Experimentally, Cu2O (Pn-3m) has an ionisation energy of 5.15 eV (photoemission threshold). DFT-r2SCAN gives a (110)-oriented surface of orthorhombic Cu$_{2}$O (space group Cmcm, No. 63) (terminated by Cu over O, from the bulk band edges) an ionization potential (IP) of 5.7 eV.

DFT-HSE06 predicts that the (110) surface of AgHg2GaS4 (space group I-42m) (ending in S over 2 Hg, from the bulk band edges) has an ionization potential (IP) of 6.4 eV.

r2SCAN+U gives a (01-12)-oriented surface of rhombohedral MnZr(BO$_{3}$)$_{2}$ (space group R-3, No. 148) (terminated by half a plane of O over half a plane of B$_{2}$O$_{2}$, half a plane of O and MnZr, from the bulk band edges) an ionization potential (IP) of 6.9 eV.

DFT-r2SCAN predicts that a (100)-oriented surface of monoclinic YSnF$_{7}$ (space group P2$_{1}$, No. 4) (terminated by F over F and F, from the bulk band edges) has an ionization potential (IP) of 10.8 eV.

DFT-HSE06 predicts that the (100) surface of IrSiTe (space group P21/c) (ending in Te over Ir, from the bulk band edges) has an ionization potential (IP) of 5.5 eV.

DFT-r2SCAN predicts that a (001)-oriented surface of orthorhombic Eu$_{2}$GeB$_{2}$O$_{8}$ (space group Pbcn, No. 60) (terminated by B over half a plane of Ge, 2 O and O, from the bulk band edges) has an ionization potential (IP) of 7.0 eV.

DFT-r2SCAN gives the (210) surface of Ca2BN2F (space group Pnma) (ending in N over F, from the bulk band edges) an ionization potential (IP) of 4.5 eV.

DFT-r2SCAN gives a (10-11)-oriented surface of rhombohedral Y$_{2}$(CN$_{2}$)$_{3}$ (space group R-3c, No. 167) (terminated by CN$_{2}$ over N, from the bulk band edges) an ionization potential (IP) of 6.9 eV.

DFT-HSE06 gives a (010)-oriented surface of orthorhombic MgB$_{7}$ (space group Imma, No. 74) (terminated by B over B and 3 B, from the bulk band edges) an ionization potential (IP) of 5.1 eV.

DFT-HSE06 gives the (001) surface of Tl2Se3 (space group C2/c) (ending in half a plane of Se over Se and Tl, from the bulk band edges) an ionization potential (IP) of 4.9 eV.

DFT-HSE06 gives a (001)-oriented surface of tetragonal CdZn$_{4}$Se$_{5}$ (space group I-4m2, No. 119) (terminated by half a plane of Zn over Se, Zn, Se, Zn, Se and Cd, from the bulk band edges) an ionization potential (IP) of 6.0 eV.

DFT-HSE06 predicts that the (10-12) surface of Ca3SeS2 (space group P-3m1) (ending in Ca3SeS2 over Ca3SeS2, from the bulk band edges) has an ionization potential (IP) of 5.2 eV.

r2SCAN+U predicts that the (10-12) surface of YCrSeO6 (space group P-31c) (ending in O over 2 O, O, CrSe and 2 O, from the bulk band edges) has an ionization potential (IP) of 6.6 eV.

r2SCAN+rVV10 predicts that a (30-1)-oriented surface of monoclinic Cd$_{2}$Zn$_{2}$Te$_{3}$Se (space group C2, No. 5) (terminated by ZnTe over Cd$_{2}$TeSe, from the bulk band edges) has an ionization potential (IP) of 5.5 eV.

DFT-HSE06 predicts that the (110) surface of half-Heusler ScPtSb (space group F-43m) (ending in ScPtSb over ScPtSb, from the bulk band edges) has an ionization potential (IP) of 4.1 eV.

DFT-HSE06 predicts that the (001) surface of CaV4O9 (space group P4/n) (ending in Ca over 4 O and 4 V, from the bulk band edges) has an ionization potential (IP) of 5.4 eV.